Relaxed structures from a DFT study of the aqueous equilibrium [MoO2(C2O4)2]²⁻ + C2H2O4 ⇌ [MoO2(C2HO4)2(C2O4)]²⁻; ligand, in any protonation state: oxalate

They can include metastable forms and fragments. Learned potentials proposed many of the starting structures.

A dissolved species (6 C, 2 H, 1 Mo and 14 O atoms, charge -2, singlet), relaxed in B3LYP-D4 in a continuum of water:
23
pbc="F F F"
Mo -0.072 -0.903 1.671
O -0.026 -1.659 -0.372
C 0.992 -2.344 -0.75
O 1.19 -2.82 -1.862
C 2.026 -2.544 0.398
O 1.667 -1.956 1.508
O 3.05 -3.186 0.253
O -4.587 1.405 -0.233
C -3.392 1.203 -0.161
O -2.532 1.737 -0.994
C -2.817 0.271 0.946
O -1.518 0.283 0.973
O -3.566 -0.357 1.666
O 0.06 1.53 -1.187
C 1.069 1.256 -0.512
O 1.155 0.63 0.574
C 2.423 1.758 -1.099
O 2.293 2.428 -2.233
O 3.496 1.555 -0.579
O 0.409 -0.102 3.093
O -1.092 -2.144 2.209
H -1.564 1.498 -0.848
H 1.337 2.46 -2.46

A dissolved species (6 C, 4 H, 1 Mo and 15 O atoms, charge -2, singlet), relaxed in B3LYP-D4 in a continuum of water:
26
pbc="F F F"
Mo 0.465 -0.099 -2.227
O 0.151 -1.159 1.386
C -0.258 -1.872 0.452
O -0.141 -1.715 -0.789
C -1.039 -3.151 0.887
O -1.141 -3.282 2.2
O -1.51 -3.95 0.111
O 1.963 0.629 1.912
C 2.823 1.255 1.143
O 3.66 2.015 1.588
C 2.707 1.002 -0.391
O 3.419 1.636 -1.154
O 1.826 0.11 -0.685
O -1.165 2.083 1.717
C -2.225 1.898 0.947
O -3.345 2.202 1.292
C -1.904 1.251 -0.433
O -0.667 1.052 -0.618
O -2.842 0.988 -1.197
O 1.324 -1.263 -3.127
O -1.276 -0.383 -2.92
O 0.91 1.394 -2.92
H -0.684 -2.517 2.615
H 1.327 0.006 1.44
H -0.372 1.755 1.237
H -2.006 0.116 -2.467

A dissolved species (6 C, 1 Mo and 13 O atoms, charge -2, singlet), relaxed in B3LYP-D4 in a continuum of water:
20
pbc="F F F"
Mo -0.3 0.081 -0.615
O -1.57 -1.444 0.07
C -2.694 -1.18 0.659
O -3.49 -2.002 1.075
C -2.911 0.337 0.772
O -1.905 0.991 0.25
O -3.886 0.851 1.277
O 0.69 -1.742 -0.753
C 1.371 -2.185 0.26
O 1.991 -3.235 0.274
C 1.329 -1.234 1.494
O 0.609 -0.184 1.269
O 1.925 -1.503 2.524
O 0.01 2.093 -0.534
C 1.143 2.662 -0.858
O 1.353 3.856 -0.831
C 2.18 1.612 -1.285
O 1.679 0.417 -1.225
O 3.312 1.892 -1.634
O -0.838 -0.083 -2.188

A dissolved species (6 C, 2 H, 1 Mo and 14 O atoms, charge -2, singlet), relaxed in B3LYP-D4 in a continuum of water:
23
pbc="F F F"
Mo 0.049 -0.671 1.767
O -0.355 -1.698 -0.108
C 0.461 -2.609 -0.498
O 0.397 -3.265 -1.532
C 1.617 -2.84 0.521
O 1.541 -2.048 1.556
O 2.483 -3.678 0.351
O -4.275 2.167 0.165
C -3.134 1.756 0.1
O -2.358 1.981 -0.933
C -2.533 0.917 1.264
O -1.271 0.664 1.086
O -3.229 0.583 2.201
O 0.111 1.286 -1.432
C 1.162 0.961 -0.85
O 1.319 0.45 0.287
C 2.476 1.224 -1.648
O 2.273 1.781 -2.831
O 3.579 0.947 -1.235
O 0.884 0.201 2.967
O -1.071 -1.605 2.63
H -1.431 1.591 -0.882
H 1.305 1.906 -2.945

A dissolved species (6 C, 1 Mo and 13 O atoms, charge -2, singlet), relaxed in B3LYP-D4 in a continuum of water:
20
pbc="F F F"
Mo -0.07 -0.35 -0.597
O -1.393 -1.641 0.262
C -1.032 -2.677 0.973
O -1.795 -3.471 1.483
C 0.499 -2.761 1.077
O 1.06 -1.789 0.428
O 1.082 -3.637 1.69
O 0.093 1.558 -1.458
C -0.952 2.281 -1.714
O -0.947 3.39 -2.217
C -2.239 1.549 -1.298
O -1.964 0.372 -0.795
O -3.355 2.006 -1.427
O 1.922 0.241 -0.57
C 2.379 0.925 0.435
O 3.53 1.312 0.546
C 1.301 1.22 1.521
O 0.151 0.72 1.207
O 1.571 1.854 2.528
O 0.157 -1.1 -2.073

A dissolved species (6 C, 2 H, 1 Mo and 14 O atoms, charge -2, singlet), relaxed in B3LYP-D4 in a continuum of water:
23
pbc="F F F"
Mo 0.852 -0.022 -0.018
O -2.086 -2.483 -2.83
C -1.074 -2.103 -3.371
O -0.795 -2.363 -4.637
C 0.024 -1.267 -2.656
O -0.245 -1.023 -1.423
O 1.01 -0.928 -3.297
O 0.103 -1.645 1.206
C -1.064 -1.578 1.745
O -1.576 -2.431 2.464
C -1.823 -0.258 1.401
O -1.137 0.538 0.657
O -2.955 -0.05 1.828
O 0.974 3.948 3.2
C 1.066 3.131 2.313
O 1.281 3.493 1.06
C 0.94 1.608 2.63
O 1.408 0.804 1.722
O 0.471 1.268 3.696
O 0.967 1.424 -0.927
O 2.302 -0.856 -0.308
H 1.287 2.754 0.412
H 0.07 -1.961 -4.866

A dissolved species with 12 outer waters (6 C, 26 H, 1 Mo and 26 O atoms, charge -2, singlet), relaxed in B3LYP-D4 in a continuum of water:
59
pbc="F F F"
Mo -0.002 0.795 0.927
O 0.083 -0.563 -0.791
C 1.136 -1.271 -0.951
O 1.343 -2.112 -1.824
C 2.208 -0.988 0.138
O 1.827 -0.097 1.004
O 3.284 -1.563 0.157
O -4.803 1.79 -1.349
C -3.591 1.86 -1.252
O -2.845 2.425 -2.162
C -2.874 1.279 0
O -1.593 1.521 -0.014
O -3.505 0.696 0.853
O -0.266 2.413 -2.461
C 0.81 2.292 -1.852
O 1.017 1.997 -0.647
C 2.085 2.541 -2.713
O 1.825 2.859 -3.966
O 3.218 2.445 -2.29
O 0.402 2.033 2.024
O -0.855 -0.335 1.862
H -1.848 2.355 -2.021
H 0.85 2.869 -4.083
O -3.834 -2.159 -1.149
H -3.27 -1.584 -1.723
H -4.625 -1.619 -0.921
O -6.08 -0.605 -0.509
H -6.787 -0.74 -1.158
H -5.716 0.28 -0.716
O 4.27 1.973 0.261
H 5.192 2.253 0.159
H 3.863 2.113 -0.621
O -0.306 -4.396 -0.503
H 0.268 -3.819 -1.031
H -0.917 -3.777 -0.039
O -2.052 -0.706 -2.656
H -1.641 -1.44 -3.168
H -1.371 -0.519 -1.979
O 3.82 2.845 4.43
H 3.455 3.156 3.56
H 3.297 3.308 5.101
O -0.551 -2.775 -3.764
H -0.922 -3.628 -3.49
H 0.132 -2.572 -3.085
O 2.831 3.552 1.99
H 3.366 3.007 1.362
H 1.953 3.126 1.986
O -2.097 -2.738 0.826
H -1.685 -1.907 1.132
H -2.76 -2.473 0.133
O 4.934 -0.912 2.337
H 4.378 -1.158 1.565
H 5.334 -1.744 2.631
O 3.194 0.107 4.306
H 3.414 1.063 4.365
H 3.801 -0.247 3.62
O -3.502 -3.826 2.934
H -4.281 -3.263 3.047
H -3.01 -3.419 2.179

A dissolved species with 12 outer waters (6 C, 26 H, 1 Mo and 26 O atoms, charge -2, singlet), relaxed in B3LYP-D4 in a continuum of water:
59
pbc="F F F"
Mo -0.346 -0.903 1.2
O -0.358 -1.499 -0.895
C 0.633 -2.171 -1.338
O 0.854 -2.485 -2.507
C 1.612 -2.588 -0.205
O 1.299 -2.066 0.947
O 2.567 -3.323 -0.394
O -3.617 2.181 -1.587
C -3.074 1.994 -0.504
O -2.832 2.949 0.333
C -2.658 0.542 -0.139
O -1.69 0.475 0.734
O -3.21 -0.399 -0.672
O -0.116 1.514 -1.481
C 0.8 1.458 -0.654
O 0.953 0.609 0.278
C 1.871 2.571 -0.655
O 2.548 2.784 -1.751
O 2.034 3.25 0.351
O 0.187 -0.323 2.719
O -1.463 -2.137 1.577
H -2.417 2.749 1.31
H 2.37 2.125 -2.521
O -1.973 2.793 2.629
H -0.986 2.702 2.675
H -2.355 2.033 3.151
O 2.182 1.192 -3.725
H 2.838 1.353 -4.421
H 1.309 1.453 -4.103
O -4.071 -1.258 2.484
H -4.494 -1.93 3.04
H -3.26 -1.685 2.15
O 0.743 2.531 2.783
H 0.775 1.557 2.797
H 1.173 2.777 1.935
O 4.205 -0.23 -1.144
H 3.966 -0.818 -1.892
H 4.449 -0.844 -0.421
O 3.506 -1.935 -3.305
H 2.606 -2.236 -3.059
H 4.056 -2.73 -3.238
O -0.406 1.996 -4.122
H -0.341 2.005 -3.138
H -0.49 2.925 -4.385
O -3.084 0.807 4.069
H -2.364 0.361 4.57
H -3.459 0.097 3.498
O 4.78 -2.128 0.923
H 4.085 -2.732 0.592
H 5.614 -2.594 0.758
O -2.975 0.769 -3.991
H -2.09 1.167 -4.133
H -3.26 1.148 -3.136
O -1.233 -4.523 -0.115
H -1.545 -5.246 0.448
H -1.384 -3.72 0.417
O -0.914 -0.461 5.293
H -1.122 -1.378 5.527
H -0.429 -0.523 4.444
